Relaxed structures from a DFT study of the ligand transfer F* + Ga(CH3)3 → CH3* + GaF(CH3)2, which hands CH3 to a top Zr atom (originally bonded to 6 F) on β-ZrF4(100)

They can include metastable forms and reference structures, such as a clean host or a free molecule. Learned potentials proposed many of the starting structures, and made any amorphous part.

A slab (CF127H3Zr32), relaxed in r2SCAN+rVV10 with the first 54 atoms held:
163
Lattice="12.5928 0 0 3.1541 12.1914 0 0 0 30" pbc="T T F"
F 8.293 0.229 6.014
F 3.203 1.425 6
F 3.574 6.325 6.014
F 11.076 7.521 6
F 10.513 4.226 6.604
F 6.764 6.041 6.618
F 5.794 10.322 6.604
F 14.638 12.137 6.618
F 1.495 4.386 6.896
F 9.369 10.482 6.896
F 5.878 0.895 7.079
F 13.751 6.991 7.079
F 4.005 3.724 7.285
F 11.879 9.819 7.285
Zr 4.113 1.719 7.613
Zr 2.83 5.574 7.57
Zr 11.987 7.815 7.613
Zr 10.704 11.67 7.57
F 10.845 2.102 8.087
F 6.126 8.197 8.088
F 8.74 5.354 8.188
F 4.021 11.45 8.188
F 11.486 5.972 8.32
F 6.767 12.068 8.32
F 4.787 5.819 8.4
F 12.66 11.915 8.4
Zr 11.532 0.152 8.48
Zr 10.416 4.125 8.471
Zr 6.812 6.248 8.48
Zr 5.697 10.221 8.471
F 7.436 0.999 9.049
F 2.662 2.151 9
F 2.717 7.094 9.049
F 10.536 8.247 9.001
F 0.376 1.393 9.327
F 5.309 2.244 9.284
F 8.855 3.015 9.265
F 12.305 3.808 9.312
F 6.688 4.335 9.289
F 8.249 7.488 9.327
F 13.182 8.34 9.285
F 4.135 9.111 9.265
F 7.586 9.904 9.312
F 14.561 10.431 9.289
F 2.225 4.56 9.396
F 10.1 10.656 9.396
F 10.72 0.757 10.428
Zr 7.088 2.545 10.386
Zr 1.327 2.974 10.4
F 10.132 5.055 10.414
F 6.001 6.853 10.428
Zr 2.369 8.641 10.386
Zr 9.201 9.069 10.4
F 5.413 11.15 10.414
F 6.184 0.965 11.446
F 14.088 7.042 11.426
F 9.706 7.29 11.444
F 1.836 1.195 11.457
F 8.636 1.639 11.493
F 3.118 3.347 11.458
F 8.03 4.053 11.458
F 13.396 4.631 11.55
F 3.923 7.74 11.489
F 10.954 9.443 11.512
F 3.316 10.148 11.459
F 8.669 10.748 11.53
F 12.283 2.457 11.572
F 5.628 3.464 11.569
F 7.56 8.559 11.562
F 13.502 9.579 11.559
Zr 9.381 5.391 12.339
Zr 4.662 11.484 12.348
F 12.208 0.091 12.357
Zr 10.608 1.462 12.368
F 10.29 3.483 12.388
F 7.498 6.196 12.354
Zr 5.887 7.561 12.366
F 5.576 9.587 12.397
F 5.1 5.684 12.759
F 11.384 5.684 12.755
F 6.669 11.785 12.798
F 12.96 11.782 12.752
F 2.698 5.208 13.107
Zr 13.395 5.997 13.148
F 12.47 7.884 13.099
F 10.558 11.263 13.148
F 4.595 1.79 13.242
Zr 4.291 3.818 13.163
Zr 12.176 9.913 13.185
Zr 8.687 12.079 13.158
F 6.933 1.284 13.919
F 2.561 2.879 13.904
F 1.481 0.63 13.981
F 9.319 1.788 13.99
F 8.616 4.341 14.015
F 9.388 6.764 13.957
F 2.168 7.364 13.968
F 4.569 7.881 13.973
F 8.376 10.089 13.989
F 3.881 10.415 14.015
F 11.824 1.838 14.096
F 6.219 3.673 14.076
F 13.051 4.106 14.076
F 7.072 7.94 14.081
F 10.587 8.928 14.118
F 14.072 9.736 14.09
F 5 0.101 15.122
Zr 0.992 2.33 15.121
Zr 7.812 2.725 15.108
F 4.122 4.552 15.109
F 12.696 6.354 15.076
Zr 8.84 8.4 15.136
Zr 3.098 8.809 15.127
F 12.041 10.753 15.12
F 2.812 1.535 15.999
F 9.571 3.196 16.105
F 4.85 9.255 16.132
F 8.222 0.942 16.218
F 6.052 2.195 16.181
F 8.065 6.751 16.202
F 3.504 7.008 16.182
F 1.885 3.847 16.291
F 10.431 7.567 16.287
F 13.957 8.302 16.251
F 9.719 10.019 16.254
F 0.507 0.782 16.422
F 12.123 3.058 16.415
F 7.359 4.213 16.524
F 7.427 9.138 16.461
F 15.234 10.367 16.467
Zr 4.508 1.111 17.044
Zr 12.357 7.219 17.035
Zr 3.341 5.121 17.066
F 11.448 5.368 17.117
Zr 11.185 11.226 17.053
F 6.697 11.469 17.095
F 5.388 5.701 17.194
F 11.96 9.291 17.309
F 13.239 11.731 17.295
F 4.132 3.215 17.398
F 14.067 6.029 17.388
F 9.364 12.172 17.496
Zr 10.692 3.545 17.923
Zr 7.303 5.734 17.901
Zr 5.99 9.621 17.947
Zr 15.172 11.853 17.889
F 9.229 5.19 18.216
F 4.486 11.142 18.212
F 11.539 1.576 18.355
F 6.975 7.648 18.437
F 9.159 2.628 18.616
F 4.542 8.575 18.641
F 4.189 1.109 18.896
F 3.441 5.257 18.932
F 12.212 7.225 18.907
F 11.291 11.226 18.932
F 11.631 4.033 19.483
F 6.796 4.924 19.516
F 6.932 10.157 19.488
H 14.934 10.11 19.942
C 14.852 11.207 19.938
H 13.841 11.487 20.252
H 15.573 11.594 20.662
